Simulation summary

| Compound | Symmetry | System | Theory | Remark | Result |
|---|---|---|---|---|---|
| Rb4Mg4BiAs3 | I4mm, tetragonal | - | optB88-vdW | doubtful: it includes the strain energy of another functional's geometry | energy of mixing from RbMgAs and RbMgBi in the P4/nmm structure 16.38 meV/atom |
| Cs2KIrO6 | Fm-3m, cubic | S replacing O (S_O), sublattice concentration 1/24 | r²SCAN | - | substitution energy 2.3 eV |
| Pd3Ag(0001) | P63/mmc, hexagonal | film thickness 6.9 Å | HSE06 | doubtful: it includes the strain energy of another functional's geometry | surface energy 1.1 J/m² |
| AcZnAsO(100) | P4/nmm, tetragonal | film thickness 8.3 Å | HSE06 | - | mean distance to the nearest neighbour 2.422 Å; distance between the film's outermost nuclei 6.348 Å; shortest distance between two atoms 2.327 Å |
| A15 Nb3Pt | - | Cu replacing Nb (Cu_Nb), sublattice concentration 1/24 | MACE-MPA-0 (machine-learned potential) | - | substitution energy 1.2 eV |
| BaHf2O5 | C2/m, monoclinic | H replacing O (H_O) (site 5 of 8), sublattice concentration 1/30 | r²SCAN+D3(BJ)-ATM | doubtful | net spin moment of the cell 0.333 μB; largest spin moment on one atom 0.035 μB |
| CaYPd4Al2(11-20) | P-6m2, hexagonal | film thickness 6.5 Å | HSE12s | - | calculated band gap 0.0 eV |
| NbVB2 | Pm, monoclinic | - | PBEsol+DMFT | - | largest lasting moment of a d shell in the paramagnet 0.074 μB; largest instantaneous moment of a d shell 1.765 μB; mass enhancement of the quasiparticles 1.150 |
| Hf2InN | R-3m | As substituting for N, 1 in 7 | r²SCAN | doubtful | substitution energy 3.5 eV |
| MnPd3Al4(110) | P4/mmm, tetragonal | film thickness 6.3 Å | HSE12 | doubtful: it includes the strain energy of another functional's geometry | surface energy 1.2 J/m² |
| Y2PdAuAl4 | Amm2, orthorhombic | neutral Y on the Pd site (Y_Pd), simulation box of 32 atoms | PBEsol | - | density of states within about 0.4 eV of the Fermi level 0.410 states/eV per atom |
| CrB-type ScSi | - | - | PBEsol | - | volume 18 Å³ per atom |
| Ta4AlC3 | P63/mmc | Ge substituting for C (site 1 of 2), 16.7% Ge | r²SCAN+SOC | - | density of states within about 0.4 eV of the Fermi level 0.430 states/eV per atom |
| Ti3WNi2(101) | P4/mmm, tetragonal | film thickness 11.7 Å | SOGGA | - | density of states within about 0.2 eV of the Fermi level 1.243 states/eV per atom |
| Tl2PdHgCl6 | C2/m, monoclinic | Pb replacing Tl (Pb_Tl), sublattice concentration 1/6 | PBEsol | - | net spin moment of the cell 0.999 μB; largest spin moment on one atom 0.241 μB |
| CuBiO3(001) | P21/c, monoclinic | film thickness 12.6 Å | r²SCAN+D3(BJ)-ATM | - | surface energy 0.5 J/m² |
| Li3RhH4 | Cmcm, orthorhombic | neutral interstitial Li (Li_i), 48-atom supercell, referenced to the pure elements | mBEEF | doubtful: it includes the strain energy of another functional's geometry | formation energy -0.1 eV |
| InAuAs2(010) | C2/m, monoclinic | film thickness 3.7 Å | HSE06 | - | electron affinity 4.1 eV |
| BaAgSbSe3(001) | P21/m, monoclinic | film thickness 9.0 Å | HSE06 | - | electron affinity 3.8 eV |
| Cd4ZnS4Se(11-20) | R3m, rhombohedral | film thickness 4.1 Å | PBEsol | - | surface energy 0.4 J/m² |
| Re4FeSi3 | I4/mcm, tetragonal | - | PBEsol | - | volume 13 Å³ per atom |
| SnGeSi14 | P1, triclinic | neutral Si vacancy (V_Si) (site 11 of 14), simulation box of 48 atoms | PBEsol | - | mean outward shift of the defect site's first shell of neighbours -0.496 Å; largest shift of a host atom 1.315 Å |
| NbRuNiAl | I-4m2, tetragonal | - | HSE12s | - | density of states within about 0.4 eV of the Fermi level 0.181 states/eV per atom |
| Co10CuNi | Cm, monoclinic | - | OFR2 | - | calculated band gap 0.0 eV |